| Formula | Space group | System | Functional | Remark | Energy of formation [eV per atom] |
|---|---|---|---|---|---|
| Sn$_2$Ir$_2$Mg | P$\bar{3}$m1, trigonal | - | GGA-PBEsol | - | -0.31 |
| Zn$_5$MgSSe$_5$ | Pm, monoclinic | - | DFT-LDA | doubtful: it includes the strain energy of another functional's geometry | -0.71 |
| Nb$_3$TaSe$_3$S$_3$ | Pm, monoclinic | - | BEEF-vdW | - | -0.94 |
| Sc$_3$S$_2$ | R$\bar{3}$m, rhombohedral | - | MACE-MPA-0 (machine-learned potential) | - | -1.51 |
| Bi$_3$CoMn$_2$S$_6$ | C2/m, monoclinic | - | HSE | doubtful | -0.47 |
| RaPbTeO6 | P312 | - | HSE | - | -1.45 |
| Ag$_4$TeO$_4$S | P2$_1$3, cubic | - | r2SCAN+rVV10 | - | -0.78 |
| Ge$_4$SnSiN$_8$ | R3m, rhombohedral | - | SevenNet-0 (machine-learned potential) | - | -0.05 |
| Zr8Ga4BC3 | R-3m | - | HSE | doubtful: it includes the strain energy of another functional's geometry | -0.79 |
| Pt$_6$Y$_2$P | C2/m, monoclinic | - | PET-MAD-S 1.6 (machine-learned potential) | - | -1.06 |
| Au2Ag7 | P-31m | - | GGA-PBEsol | - | -0.03 |
| Rb2MoCl4Br2 | I4/mmm | - | PET-OMat-S (machine-learned potential) | - | -1.50 |
| AlGa$_2$In$_3$N$_3$As$_3$ | Cm, monoclinic | - | SCAN | doubtful: it includes the strain energy of another functional's geometry | -0.21 |
| AgBa$_2$SbO$_6$ | I4/m, tetragonal | - | HSE | - | -1.67 |
| SrBa$_3$LiB$_3$N$_6$ | R$\bar{3}$m, rhombohedral | - | PET-OMAD-S (machine-learned potential) | - | -1.07 |
| GaInSrO$_4$ | Imma, orthorhombic | - | DFT-LDA | doubtful: it includes the strain energy of another functional's geometry | -2.29 |
| RbGa2F7 | Cmmm | - | SevenNet-l3i5 (machine-learned potential) | - | -2.65 |
| Ba3In2As4 | C2/m | - | GGA-PBEsol | - | -0.83 |
| Co$_3$Ti$_4$ | P6$_3$/m, hexagonal | - | optB86b-vdW | doubtful: it includes the strain energy of another functional's geometry | -0.32 |
| Ca$_3$Sr$_2$Ba | P4/mmm, tetragonal | - | HSE | doubtful: it includes the strain energy of another functional's geometry | 0.03 |
| Zn$_3$Ag$_4$ | I4/mmm, tetragonal | - | HSE | doubtful: it includes the strain energy of another functional's geometry | -0.02 |
| Pt$_2$Ta$_2$TiHfS$_{12}$ | P1, triclinic | - | rev-vdW-DF2 | doubtful: it relaxed to a cell whose proportions differ from the given one's by over 8% | -1.03 |
| Sn$_2$Au$_2$CuAg | Immm, orthorhombic | - | GGA-PBEsol | - | -0.11 |
| In$_3$NiPd | P$\bar{3}$m1, trigonal | - | r2SCAN+rVV10 | - | -0.38 |
| MnFeSn4 | I422 | - | GGA-PBEsol | - | -0.06 |
| Ag$_2$KSbSe$_4$ | I$\bar{4}$2m, tetragonal | - | MS1 | doubtful: it includes the strain energy of another functional's geometry | -0.38 |
| CrTiCN | P4mm | - | HSE | doubtful: it includes the strain energy of another functional's geometry | -0.79 |
| SrHgPb | P63mc | - | GGA-PBEsol | - | -0.54 |
| As$_9$Se$_2$S$_4$ | P$\bar{1}$, triclinic | - | DFT-LDA | doubtful: it includes the strain energy of another functional's geometry | -0.06 |
| W$_2$SeTe$_3$ | P2$_1$/m, monoclinic | freestanding sheet, 1 layer thick | DFT-LDA | doubtful: it includes the strain energy of another functional's geometry | -0.16 |
| MoTiGe$_4$ | F222, orthorhombic | - | r²SCAN | - | -0.21 |
| Sc4Rh2CuZn | R-3m | - | GGA-PBEsol | - | -0.64 |